Q: What does mBEEF give for CoCuSn4 in P4/mmm?
A: The calculated VBM–CBM gap is 0.00 eV.

Task: estimate the HISS result for NbTa₂Mo₃ in Amm2 (same cell size and shape as NbW₂Mo₃).
Answer: calculated VBM–CBM gap 0.00 eV

Q: What does HSE03 give for MoNiGa in P6̄2m (same cell size and shape as TaNiGa)?
A: The calculated VBM–CBM gap is 0.00 eV.

Q: What does optPBE-vdW give for MgTiCu4 in F-43m?
A: The calculated VBM–CBM gap is 0.00 eV.